DFT results

When copper metavanadate in #2 (+2% strain applied along the [001] axis) is calculated with HSE06, the net magnetic moment μ is 0.11 Bohr magnetons per atom.